Simulation summary

Compound; System; Method; Remark; log10 of net reaction events per site per second at 250 °C, disregarding competing reactions; log10 of net reaction events per site per second at 400 °C, disregarding competing reactions; log10 of net reaction events per site per second at 550 °C, disregarding competing reactions
Mo (110), bare; "reaction MoO2Cl2 → MoOCl2* + O* at a full inhibitor layer of butylamine (bound by BuNH2 → C4H10N* + ½ H2; 5.9 per nm²), less one molecule per cell,, surface cell area 1.54 nm², p = 10 Pa"; transition-state theory on optB88-vdW//r²SCAN+rVV10; "not checked against measurements; from a constrained structure, not a true saddle; other bonds change too; the adsorbed precursor is ionized, so this holds only at about one per cell; the top may be a constrained point on the way into the layer; with estimated vibrations"; 4.2; 4.0; 3.5